Computed values

[ωB97M-V/C-PCM//B3LYP-D4] rupture of the Si–N linkage upon HF2⁻ attack on Si(NHSiH3)(NH2)2–NHSiH3 (a molecular model of silicon nitride) in aqueous media, 3 extra explicit H2O, [etchant] = 1 M, associative pathway (remark: this method missed its lab check; in ωB97M-V/SMD it lies below a neighboring minimum, so is no barrier from that side): Gibbs energy of the third transition state relative to the separated reactants (H transfer, 25 °C) = 48.6 kJ/mol
[dielectric-dependent r2SCAN hybrid on r2SCAN geometries] SiC [P63mc], Si vacancy at the C core of the basal 90° Shockley partial, 4H polytype, Burgers vector 1/3⟨1-100⟩, line along ⟨11-20⟩, glide plane (0001), core structure: glide set, with the double-period reconstruction, one defect per 12.3 Å of line (remark: the same calculation in r2SCAN missed its lab check in Si; a neighbour fills the vacancy at the core or in the bulk): binding energy to the dislocation (positive if they attract, Fermi level at mid-gap, charge 0 at the core and +1 in the bulk) = 2.66 eV
[harmonic transition-state theory on r2SCAN+rVV10//rev-vdW-DF2] Al(CH3)2Cl2* + TaCl4* -> Ta(CH3)Cl4* + Al(CH3)Cl2* on Al-terminated Al3Ta (110) (remark: the same calculation in rev-vdW-DF2 missed its lab check on barriers; the saddle is only one stage's, and another may be higher; DFT didn't follow the whole path; further bonds break past the saddle): log10 of the backward rate constant in s⁻¹ (300 °C, per site at unit coverages) = -7.3
[r2SCAN-D4//ωB97X-D3(BJ)] dissociative electron capture by gaseous MoClI to give MoI⁻ and atomic chlorine (remark: not checked against measurements): thermochemical threshold energy at 0 K = 2.45 eV